Relaxed structures from a DFT study of these cases:
- W on Ga's site with added H near the interface of amorphous Al2O3 on β-Ga2O3(-201)
- W on Ga's site near the interface of amorphous Al2O3 on β-Ga2O3(-201)

They can include metastable forms and reference structures, such as a clean host or a free molecule. Learned potentials proposed many of the starting structures, and made any amorphous part.

A periodic cell (Al48Ga59HO162W, charge -1, net moment 1 μB), relaxed in r2SCAN:
271
Lattice="10.5862 0 0 0.3246 10.5813 0 0 0 25.3893" pbc="T T T"
Al 0.458 9.921 0.028
Ga 5.97 8.673 0.123
Ga 3.682 6.647 0.218
Ga 9.876 2.24 0.346
Ga 7.825 0.137 0.417
Ga 1.692 4.221 0.455
O 3.385 4.844 0.804
O 5.452 6.932 0.77
O 7.609 9.065 1.02
O 0.984 2.652 1.073
O 6.207 4.012 1.148
O 0.403 5.506 1.055
O 8.392 6.126 1.145
O 4.766 9.947 1.087
O 9.588 0.459 1.17
O 6.653 1.431 1.247
O 3.882 1.901 1.229
O 2.609 7.691 1.264
O 10.493 8.486 1.291
O 1.848 10.421 1.3
O 8.807 3.381 1.383
Ga 6.462 5.876 2.014
Ga 4.347 3.755 2.081
Ga 2.082 1.592 2.227
Ga 1.045 7.181 2.239
Ga 8.696 8.015 2.177
Ga 3.215 9.268 2.161
Ga 5.069 0.787 2.419
Ga 7.274 2.893 2.478
Ga 9.385 4.942 2.469
Ga 10.848 10.106 2.626
O 2.764 3.208 3.141
O 4.944 5.303 3.113
O 7.127 7.353 3.138
O 9.903 6.712 3.242
O 3.32 0.376 3.287
O 5.509 2.52 3.321
O 7.672 4.633 3.344
O 2.083 6.024 3.408
O 4.296 8.18 3.397
O 1.498 8.825 3.393
O 9.264 9.438 3.44
O 0.634 1.07 3.476
O 10.531 3.921 3.548
O 6.465 10.245 3.488
O 8.336 1.756 3.577
Ga 3.793 6.489 3.955
Ga 5.995 8.525 4.008
Ga 7.801 0.094 4.148
Ga 10.017 2.26 4.144
Ga 1.668 4.354 4.066
Ga 3.201 0.528 5.15
Ga 9.761 6.888 5.12
Ga 5.385 2.655 5.186
Ga 7.567 4.775 5.198
Ga 1.39 8.958 5.239
O 4.908 0.961 5.701
O 7.087 3.084 5.735
O 9.276 5.21 5.715
O 0.859 7.281 5.73
O 3.077 9.436 5.74
O 2.067 1.729 5.945
O 4.227 3.854 5.92
O 1.498 4.495 5.928
O 6.413 5.974 5.921
O 3.671 6.614 5.858
O 8.615 8.064 5.934
O 5.871 8.719 5.887
O 7.699 0.264 5.985
O 9.878 2.395 5.987
O 10.802 10.175 5.966
Ga 4.862 5.39 6.929
Ga 1.911 6.239 6.95
Ga 7.061 7.496 6.944
Ga 4.11 8.359 6.932
Ga 0.514 1.144 6.973
Ga 8.12 2.033 7.002
Ga 2.689 3.261 6.964
Ga 10.301 4.151 6.978
Ga 9.243 9.596 6.974
Ga 6.268 10.487 6.962
O 9.333 0.783 7.996
O 6.567 1.444 7.995
O 0.929 2.909 7.982
O 8.748 3.575 8.01
O 3.12 5.031 7.978
O 0.365 5.665 8.006
O 5.292 7.135 7.958
O 2.54 7.784 7.956
O 7.473 9.235 7.981
O 4.73 9.898 7.97
O 1.555 0.081 8.207
O 3.739 2.196 8.187
O 5.909 4.325 8.185
O 8.088 6.431 8.203
O 10.278 8.534 8.21
Ga 1.392 8.976 8.749
Ga 3.256 0.514 8.751
Ga 5.422 2.649 8.765
Ga 7.588 4.765 8.791
Ga 9.784 6.856 8.774
Ga 9.217 0.925 9.849
Ga 0.8 3.07 9.837
Ga 3.009 5.161 9.848
Ga 5.179 7.282 9.821
Ga 7.363 9.377 9.84
O 0.323 1.385 10.412
O 2.509 3.474 10.379
O 4.71 5.603 10.399
O 6.866 7.703 10.427
O 9.051 9.826 10.417
O 5.886 0.013 10.598
O 3.137 0.663 10.617
O 8.07 2.127 10.636
O 5.328 2.775 10.624
O 10.232 4.261 10.631
O 9.665 6.998 10.642
O 4.018 8.498 10.567
O 1.266 9.122 10.613
O 7.492 4.899 10.664
O 1.867 6.338 10.707
Ga 1.368 0.296 11.608
Ga 6.502 1.549 11.624
Ga 3.552 2.429 11.637
Ga 2.472 7.933 11.618
Ga 4.663 10.014 11.603
Ga 8.691 3.669 11.654
Ga 5.721 4.538 11.678
Ga 0.26 5.794 11.681
Ga 7.924 6.641 11.677
Ga 10.086 8.762 11.666
O 4.146 3.971 12.594
O 10.721 10.316 12.625
O 4.751 1.185 12.707
O 2.026 1.787 12.656
O 6.944 3.303 12.735
O 6.406 6.049 12.717
O 0.641 7.58 12.739
O 8.528 8.189 12.658
O 2.884 9.624 12.665
O 7.532 0.488 12.847
O 1.324 4.584 12.792
O 9.149 5.42 12.782
O 3.673 6.915 12.77
O 5.721 8.979 12.829
O 9.721 2.6 12.862
Ga 9.231 0.917 13.352
Ga 0.839 2.932 13.416
Ga 5.317 7.319 13.436
Ga 7.407 9.393 13.408
W 2.916 5.334 13.588
H 1.92 6.522 14.144
Al 2.785 9.787 14.435
Al 4.668 1.22 14.502
Al 6.87 3.382 14.525
Al 9.1 5.484 14.604
Al 0.645 7.551 14.597
O 6.289 1.765 15.018
O 4.45 10.174 14.953
O 1.285 0.309 15.138
O 8.514 3.862 15.098
O 9.09 0.986 15.197
O 5.646 4.521 15.238
O 10.68 5.93 15.229
O 2.17 8.346 15.222
O 0.754 2.973 15.255
O 7.98 6.677 15.317
O 5.318 7.374 15.297
O 7.269 9.493 15.254
O 3.529 2.314 15.372
O 10.023 8.716 15.393
O 2.906 5.06 15.458
Al 6.415 6.081 15.95
Al 7.31 0.661 16.114
Al 1.847 1.746 16.054
Al 9.621 2.724 16.234
Al 4.101 3.841 16.167
Al 5.558 9.057 16.161
Al 10.52 10.335 16.155
Al 8.482 8.275 16.405
Al 1.282 5.13 16.539
Al 2.341 8.328 16.998
O 5.656 0.119 17.077
O 0.114 1.384 17.132
O 7.969 2.231 17.106
O 10.419 4.149 17.243
O 8.731 10.182 17.227
O 6.737 8.053 17.325
O 3.964 9.044 17.281
O 6.92 5.225 17.407
O 1.498 6.784 17.366
O 2.567 4.077 17.507
O 1.032 9.468 17.472
O 2.607 1.026 17.565
O 5.07 3.5 17.717
O 9.3 7.176 17.713
Al 4.098 0.132 17.926
Al 6.969 3.387 18.127
Al 1.067 0.432 18.301
Al 8.199 5.929 18.372
Al 0.311 7.414 18.697
Al 7.794 0.53 18.802
Al 3.762 4.083 18.767
Al 10.18 4.08 18.972
O 8.429 4.245 19.034
Al 6.62 8.261 19.101
O 6.614 1.895 19.187
O 10.691 5.732 19.569
O 2.1 7.904 19.625
O 4.366 0.427 19.675
O 4.145 5.542 19.669
O 7.468 6.798 19.723
O 4.92 8.321 19.714
O 7.541 9.622 19.692
O 9.142 0.677 19.88
O 0.448 2.855 19.89
O 10.292 8.576 19.926
O 1.164 0.165 19.969
O 3.474 2.909 20.048
Al 3.599 7.164 20.12
Al 5.206 2.046 20.295
Al 4.409 9.694 20.799
Al 10.516 1.257 20.914
Al 1.922 3.048 20.853
Al 1.223 9.094 20.858
Al 9.044 9.596 20.864
O 5.805 3.707 20.971
Al 5.021 5.285 21.346
Al 0.319 5.813 21.318
Al 7.977 6.485 21.396
O 1.654 4.647 21.683
O 9.232 5.226 21.835
O 4.083 6.849 21.802
O 2.912 9.413 21.771
O 8.636 8.021 21.924
O 10.589 10.225 21.92
O 5.39 1.461 21.986
O 1.557 1.8 21.977
O 0.901 7.32 21.999
O 6.4 6.223 22.077
O 5.549 9.301 22.078
O 9.482 2.195 22.232
O 8.138 10.543 22.305
Al 6.158 0.054 22.747
Al 5.602 3.122 22.772
O 4.284 4.396 22.771
Al 5.48 7.631 22.83
Al 8.883 3.721 22.897
Al 9.25 0.634 23.22
Al 2.645 4.745 23.184
O 7.188 3.691 23.49
Al 3.101 9.4 23.563
Al 1.736 1.703 23.7
Al 0.978 7.361 23.736
Al 8.623 8.271 23.678
O 6.915 7.948 23.988
O 3.057 0.518 24.104
O 2.062 3.391 24.157
O 2.192 6.127 24.205
O 9.865 7.023 24.229
O 4.267 8.152 24.18
O 1.52 8.944 24.254
O 0.23 1.01 24.357
O 5.272 2.403 24.41
O 9.758 4.134 24.392
O 9.409 9.711 24.394
O 6.203 10.484 24.496
O 8.258 1.653 24.662
Al 4.494 0.953 25.151
Al 6.822 2.867 25.154
Al 9.586 5.638 25.29

A periodic cell (Al48Ga59HO162W, net moment 2 μB), relaxed in r2SCAN:
271
Lattice="10.5862 0 0 0.3246 10.5813 0 0 0 25.3893" pbc="T T T"
Al 0.457 9.926 0.029
Ga 5.971 8.673 0.126
Ga 3.68 6.652 0.217
Ga 9.876 2.246 0.347
Ga 7.826 0.136 0.42
Ga 1.69 4.228 0.45
O 3.38 4.851 0.822
O 5.449 6.934 0.786
O 7.605 9.069 1.037
O 0.983 2.663 1.087
O 0.398 5.509 1.071
O 4.765 9.947 1.103
O 9.589 0.461 1.18
O 3.881 1.905 1.239
O 6.206 4.014 1.159
O 8.39 6.128 1.16
O 6.652 1.428 1.264
O 2.611 7.688 1.281
O 10.491 8.485 1.305
O 1.849 10.424 1.312
O 8.813 3.381 1.405
Ga 6.461 5.877 2.02
Ga 4.345 3.757 2.085
Ga 2.082 1.595 2.229
Ga 1.043 7.181 2.243
Ga 8.696 8.017 2.181
Ga 3.216 9.27 2.165
Ga 5.071 0.788 2.42
Ga 7.274 2.894 2.482
Ga 9.387 4.941 2.474
Ga 10.848 10.107 2.627
O 4.944 5.304 3.127
O 2.768 3.206 3.16
O 7.128 7.353 3.153
O 3.321 0.38 3.296
O 5.508 2.523 3.331
O 9.901 6.711 3.254
O 7.672 4.635 3.353
O 2.079 6.026 3.421
O 4.294 8.183 3.41
O 1.496 8.827 3.403
O 0.634 1.071 3.485
O 9.266 9.438 3.452
O 6.463 10.25 3.501
O 8.334 1.759 3.591
O 10.529 3.925 3.563
Ga 3.791 6.492 3.952
Ga 5.994 8.53 4.007
Ga 7.802 0.095 4.147
Ga 10.016 2.26 4.142
Ga 1.667 4.354 4.067
Ga 9.763 6.888 5.125
Ga 3.202 0.529 5.152
Ga 5.386 2.656 5.189
Ga 7.568 4.775 5.203
Ga 1.391 8.959 5.243
O 4.907 0.963 5.705
O 7.086 3.085 5.739
O 9.275 5.212 5.719
O 0.859 7.282 5.733
O 3.077 9.438 5.742
O 2.069 1.729 5.949
O 4.229 3.853 5.925
O 1.502 4.495 5.928
O 6.415 5.973 5.926
O 3.673 6.612 5.856
O 8.617 8.062 5.937
O 5.874 8.717 5.886
O 7.7 0.262 5.985
O 9.88 2.395 5.987
O 10.804 10.174 5.971
Ga 4.863 5.391 6.932
Ga 1.912 6.239 6.948
Ga 7.061 7.496 6.947
Ga 4.111 8.359 6.929
Ga 0.515 1.145 6.975
Ga 8.122 2.033 7
Ga 2.69 3.261 6.967
Ga 10.302 4.151 6.976
Ga 9.243 9.596 6.976
Ga 6.269 10.487 6.959
O 2.539 7.786 7.948
O 9.333 0.784 7.994
O 6.567 1.445 7.988
O 0.929 2.911 7.981
O 8.747 3.577 8.003
O 3.119 5.034 7.976
O 0.363 5.667 7.998
O 5.29 7.136 7.956
O 7.473 9.235 7.979
O 4.731 9.899 7.963
O 1.56 0.078 8.199
O 3.743 2.194 8.181
O 5.912 4.322 8.179
O 8.091 6.428 8.196
O 10.282 8.53 8.203
Ga 3.258 0.513 8.749
Ga 1.394 8.976 8.747
Ga 5.424 2.648 8.762
Ga 7.589 4.764 8.789
Ga 9.784 6.856 8.771
Ga 0.801 3.069 9.84
Ga 5.179 7.284 9.822
Ga 7.363 9.377 9.841
Ga 9.218 0.925 9.851
Ga 3.011 5.16 9.85
O 0.327 1.381 10.395
O 2.512 3.472 10.364
O 4.714 5.601 10.383
O 6.87 7.7 10.41
O 9.055 9.822 10.4
O 5.884 0.015 10.586
O 3.139 0.662 10.607
O 8.069 2.13 10.623
O 5.331 2.773 10.615
O 10.231 4.263 10.618
O 9.666 6.996 10.633
O 4.016 8.501 10.555
O 1.269 9.121 10.603
O 7.494 4.898 10.654
O 1.865 6.342 10.69
Ga 1.369 0.296 11.605
Ga 6.503 1.55 11.622
Ga 3.553 2.429 11.632
Ga 2.471 7.932 11.618
Ga 4.663 10.015 11.602
Ga 8.691 3.67 11.653
Ga 5.723 4.539 11.673
Ga 0.261 5.795 11.678
Ga 7.925 6.642 11.673
Ga 10.086 8.764 11.661
O 2.023 1.792 12.638
O 4.145 3.975 12.575
O 8.525 8.193 12.642
O 10.718 10.32 12.608
O 4.751 1.184 12.697
O 6.945 3.304 12.726
O 6.404 6.054 12.699
O 0.642 7.581 12.727
O 2.884 9.624 12.657
O 7.538 0.483 12.829
O 9.726 2.595 12.844
O 1.327 4.581 12.776
O 9.149 5.421 12.77
O 3.678 6.911 12.755
O 5.727 8.974 12.812
Ga 9.232 0.917 13.352
Ga 0.839 2.933 13.414
Ga 5.316 7.32 13.434
Ga 7.407 9.393 13.408
W 2.917 5.333 13.581
H 1.918 6.524 14.122
Al 2.786 9.786 14.433
Al 4.669 1.22 14.499
Al 6.871 3.384 14.522
Al 9.101 5.485 14.601
Al 0.644 7.554 14.596
O 4.453 10.171 14.94
O 6.292 1.764 15.004
O 1.286 0.312 15.126
O 8.518 3.861 15.084
O 9.09 0.984 15.191
O 0.754 2.973 15.247
O 5.645 4.524 15.228
O 10.682 5.931 15.219
O 2.171 8.344 15.216
O 7.269 9.494 15.249
O 7.979 6.679 15.306
O 5.319 7.375 15.288
O 3.529 2.316 15.363
O 2.903 5.064 15.448
O 10.022 8.719 15.386
Al 6.416 6.083 15.948
Al 1.847 1.746 16.05
Al 7.308 0.665 16.114
Al 9.621 2.727 16.232
Al 4.099 3.842 16.166
Al 5.557 9.059 16.159
Al 10.519 10.336 16.154
Al 8.482 8.276 16.405
Al 1.282 5.133 16.54
Al 2.341 8.329 16.996
O 5.653 0.123 17.069
O 0.115 1.386 17.126
O 7.966 2.237 17.093
O 10.421 4.15 17.239
O 8.728 10.184 17.226
O 6.734 8.052 17.321
O 3.965 9.046 17.276
O 6.924 5.224 17.4
O 1.496 6.786 17.364
O 2.573 4.081 17.5
O 1.034 9.472 17.467
O 2.608 1.028 17.561
O 5.072 3.503 17.712
O 9.299 7.176 17.71
Al 4.099 0.134 17.927
Al 6.969 3.387 18.123
Al 1.069 0.435 18.299
Al 8.2 5.926 18.371
Al 0.31 7.412 18.699
Al 7.79 0.524 18.808
Al 3.765 4.083 18.766
Al 10.18 4.078 18.97
O 8.429 4.242 19.031
Al 6.617 8.256 19.1
O 6.614 1.894 19.183
O 10.688 5.73 19.569
O 2.099 7.903 19.628
O 4.367 0.425 19.677
O 4.146 5.54 19.674
O 7.468 6.794 19.722
O 4.919 8.318 19.72
O 7.538 9.616 19.695
O 9.135 0.674 19.889
O 0.446 2.852 19.89
O 10.292 8.574 19.928
O 1.16 0.166 19.968
O 3.475 2.908 20.046
Al 3.597 7.162 20.124
Al 5.207 2.045 20.297
Al 4.408 9.693 20.801
Al 10.514 1.256 20.914
Al 1.923 3.045 20.851
Al 1.224 9.095 20.856
Al 9.043 9.591 20.865
O 5.806 3.704 20.978
Al 5.02 5.283 21.349
Al 0.319 5.81 21.318
Al 7.977 6.481 21.395
O 1.654 4.644 21.685
O 9.232 5.224 21.843
O 4.08 6.847 21.81
O 2.909 9.413 21.775
O 8.636 8.017 21.925
O 10.589 10.224 21.926
O 5.391 1.459 21.992
O 1.557 1.799 21.979
O 0.901 7.314 22.005
O 6.4 6.223 22.081
O 5.538 9.3 22.091
O 9.481 2.194 22.242
O 8.135 10.533 22.319
Al 6.154 0.052 22.754
Al 5.602 3.122 22.774
O 4.286 4.397 22.779
Al 5.478 7.626 22.832
Al 8.884 3.722 22.902
Al 9.251 0.631 23.22
Al 2.644 4.746 23.182
O 7.188 3.693 23.5
Al 3.1 9.397 23.564
Al 1.735 1.703 23.699
Al 0.975 7.359 23.739
Al 8.621 8.276 23.675
O 6.913 7.948 23.996
O 3.054 0.515 24.113
O 2.061 3.392 24.163
O 2.188 6.121 24.222
O 9.862 7.027 24.24
O 4.263 8.143 24.194
O 1.521 8.941 24.265
O 0.231 1.013 24.367
O 5.269 2.405 24.418
O 9.754 4.131 24.409
O 9.406 9.713 24.406
O 6.2 10.484 24.509
O 8.255 1.658 24.679
Al 4.489 0.957 25.153
Al 6.818 2.869 25.154
Al 9.582 5.643 25.296

A periodic cell (Al48Ga59HO162W, charge -2), relaxed in r2SCAN:
271
Lattice="10.5862 0 0 0.3246 10.5813 0 0 0 25.3893" pbc="T T T"
Al 0.459 9.918 0.032
Ga 5.971 8.676 0.121
Ga 3.689 6.647 0.222
Ga 9.878 2.24 0.344
Ga 7.829 0.139 0.418
Ga 1.698 4.22 0.459
O 3.393 4.844 0.796
O 5.459 6.936 0.768
O 0.407 5.504 1.046
O 7.611 9.068 1.016
O 0.989 2.648 1.067
O 6.215 4.013 1.134
O 8.397 6.131 1.14
O 4.769 9.953 1.081
O 9.59 0.462 1.167
O 6.657 1.435 1.237
O 3.887 1.904 1.224
O 2.614 7.695 1.26
O 10.499 8.493 1.288
O 1.851 10.425 1.299
O 8.818 3.388 1.378
Ga 6.473 5.883 2.014
Ga 4.355 3.761 2.081
Ga 2.089 1.598 2.229
Ga 1.052 7.19 2.244
Ga 8.702 8.024 2.179
Ga 3.22 9.272 2.165
Ga 5.074 0.796 2.42
Ga 7.283 2.902 2.471
Ga 9.397 4.95 2.47
Ga 10.855 10.116 2.631
O 2.77 3.215 3.137
O 4.952 5.31 3.109
O 7.135 7.362 3.138
O 9.913 6.722 3.239
O 3.327 0.384 3.289
O 5.518 2.53 3.318
O 7.679 4.644 3.336
O 2.093 6.031 3.409
O 4.303 8.186 3.398
O 1.507 8.834 3.395
O 9.269 9.45 3.436
O 0.642 1.08 3.478
O 10.543 3.928 3.547
O 6.473 10.256 3.487
O 8.348 1.768 3.574
Ga 3.804 6.494 3.966
Ga 6.002 8.535 4.016
Ga 1.679 4.362 4.076
Ga 7.808 0.108 4.153
Ga 10.027 2.271 4.154
Ga 9.771 6.905 5.123
Ga 3.211 0.543 5.155
Ga 5.396 2.676 5.188
Ga 7.577 4.798 5.194
Ga 1.402 8.97 5.245
O 4.916 0.983 5.709
O 7.1 3.105 5.735
O 9.288 5.224 5.712
O 0.871 7.294 5.737
O 3.088 9.45 5.749
O 4.237 3.868 5.935
O 1.507 4.505 5.94
O 6.421 5.994 5.925
O 3.676 6.627 5.871
O 8.628 8.089 5.934
O 5.878 8.743 5.895
O 7.713 0.295 5.988
O 2.084 1.738 5.972
O 9.903 2.412 5.998
O 10.817 10.193 5.966
Ga 4.87 5.411 6.94
Ga 7.07 7.524 6.943
Ga 0.531 1.151 6.99
Ga 8.132 2.055 7.007
Ga 2.701 3.279 6.982
Ga 10.32 4.168 6.985
Ga 1.921 6.258 6.965
Ga 4.117 8.381 6.95
Ga 9.26 9.617 6.976
Ga 6.276 10.516 6.97
O 9.356 0.803 7.997
O 6.569 1.481 8.003
O 0.955 2.927 8.021
O 8.768 3.594 8.006
O 3.121 5.042 8.002
O 0.37 5.686 8.011
O 5.305 7.156 7.965
O 2.554 7.797 7.98
O 7.492 9.278 7.974
O 4.739 9.923 7.992
O 1.561 0.084 8.24
O 3.733 2.23 8.241
O 5.913 4.348 8.2
O 8.107 6.458 8.188
O 10.297 8.562 8.227
Ga 3.259 0.536 8.778
Ga 5.424 2.678 8.797
Ga 7.605 4.79 8.764
Ga 9.796 6.884 8.776
Ga 1.412 8.977 8.808
Ga 9.265 0.943 9.847
Ga 5.203 7.316 9.829
Ga 7.377 9.455 9.828
Ga 0.861 3.077 9.877
Ga 3 5.205 9.871
O 0.365 1.394 10.442
O 4.698 5.637 10.409
O 6.903 7.77 10.37
O 9.072 9.861 10.431
O 2.533 3.543 10.516
O 5.887 0.102 10.57
O 8.103 2.154 10.588
O 7.537 4.926 10.63
O 4.032 8.501 10.61
O 3.138 0.709 10.652
O 5.307 2.859 10.679
O 10.295 4.286 10.666
O 1.816 6.338 10.707
O 9.674 7.034 10.653
O 1.284 9.095 10.675
Ga 6.548 1.589 11.615
Ga 8.733 3.681 11.626
Ga 5.79 4.609 11.624
Ga 7.933 6.715 11.649
Ga 4.663 10.066 11.584
Ga 1.401 0.342 11.683
Ga 3.585 2.485 11.729
Ga 0.247 5.835 11.701
Ga 2.506 7.863 11.695
Ga 10.124 8.785 11.668
O 6.34 6.209 12.531
O 7.023 3.285 12.649
O 4.757 1.261 12.74
O 2.029 1.922 12.706
O 8.565 8.231 12.671
O 2.894 9.679 12.686
O 10.753 10.316 12.66
O 7.575 0.532 12.847
O 9.795 2.635 12.838
O 4.256 4.072 12.82
O 9.112 5.45 12.779
O 0.664 7.5 12.806
O 5.757 9.069 12.751
H 1.138 4.654 12.892
O 3.483 6.907 12.958
Ga 5.185 7.434 13.314
Ga 9.29 0.964 13.353
Ga 0.89 3.178 13.431
Ga 7.424 9.429 13.414
Al 7.027 3.326 14.423
W 4.105 5.138 14.419
Al 4.66 1.212 14.535
Al 2.788 9.701 14.453
Al 9.021 5.514 14.611
Al 0.553 7.585 14.611
O 6.056 4.749 14.726
O 4.452 10.145 14.923
O 6.285 1.815 15.03
O 2.385 5.186 15
O 8.615 3.82 15.063
O 5.467 7.568 15.142
O 1.254 0.178 15.177
O 9.089 0.985 15.197
O 10.63 5.97 15.155
O 2.147 8.206 15.175
O 0.737 2.894 15.254
O 7.292 9.563 15.255
O 7.956 6.688 15.399
O 9.974 8.718 15.403
O 3.47 2.122 15.508
Al 6.275 6.128 16.025
Al 7.317 0.673 16.119
Al 1.781 1.634 16.062
Al 5.559 9.093 16.112
Al 9.634 2.702 16.215
Al 10.478 10.305 16.174
O 4.498 5.515 16.313
Al 3.999 3.628 16.375
Al 1.214 5.128 16.444
Al 8.441 8.229 16.4
Al 2.333 8.253 16.971
O 5.625 0.12 17.067
O 0.096 1.328 17.143
O 7.98 2.217 17.101
O 10.41 4.142 17.225
O 3.931 9.025 17.242
O 8.721 10.175 17.243
O 6.694 8.017 17.319
O 2.563 4.073 17.427
O 6.96 5.107 17.357
O 1.461 6.734 17.351
O 1.002 9.383 17.484
O 2.548 0.966 17.611
O 9.279 7.158 17.729
O 5.056 3.33 17.834
Al 4.063 0.105 17.918
Al 6.992 3.348 18.144
Al 1.029 0.352 18.323
Al 8.18 5.88 18.343
Al 0.3 7.405 18.682
Al 7.808 0.495 18.816
Al 3.744 4.128 18.768
Al 10.19 4.074 18.962
O 8.445 4.222 19.061
Al 6.607 8.239 19.093
O 6.67 1.859 19.226
O 10.708 5.717 19.567
O 2.092 7.883 19.624
O 4.356 0.437 19.662
O 4.148 5.561 19.672
O 7.438 6.757 19.701
O 4.908 8.338 19.705
O 7.545 9.585 19.692
O 9.163 0.635 19.881
O 0.442 2.839 19.886
O 10.286 8.546 19.938
O 1.16 0.125 19.991
O 3.44 2.945 20.042
Al 3.599 7.177 20.12
Al 5.202 2.056 20.252
Al 4.406 9.71 20.797
Al 10.522 1.233 20.921
Al 1.903 3.049 20.859
Al 1.217 9.058 20.874
Al 9.045 9.571 20.87
O 5.795 3.709 20.951
Al 5.017 5.287 21.342
Al 0.314 5.814 21.314
Al 7.969 6.469 21.376
O 1.639 4.644 21.694
O 9.228 5.223 21.829
O 4.086 6.854 21.799
O 2.915 9.402 21.773
O 8.625 8.003 21.919
O 10.585 10.203 21.935
O 5.38 1.46 21.957
O 1.552 1.79 21.978
O 0.901 7.321 22.001
O 6.398 6.22 22.075
O 5.55 9.302 22.068
O 9.481 2.182 22.226
O 8.134 10.534 22.3
Al 6.153 0.061 22.734
Al 5.596 3.114 22.752
O 4.281 4.393 22.761
Al 5.481 7.634 22.827
Al 8.882 3.712 22.885
Al 9.246 0.624 23.221
Al 2.643 4.742 23.186
O 7.184 3.679 23.469
Al 3.101 9.396 23.564
Al 1.734 1.698 23.701
Al 0.978 7.357 23.741
Al 8.62 8.264 23.674
O 6.913 7.946 23.985
O 3.056 0.515 24.101
O 2.066 3.385 24.156
O 2.193 6.126 24.201
O 9.864 7.018 24.225
O 4.27 8.154 24.176
O 1.521 8.942 24.254
O 0.229 1.004 24.354
O 5.268 2.397 24.394
O 9.753 4.131 24.379
O 9.406 9.704 24.393
O 6.199 10.485 24.483
O 8.259 1.65 24.655
Al 4.494 0.95 25.15
Al 6.816 2.862 25.142
Al 9.585 5.63 25.286
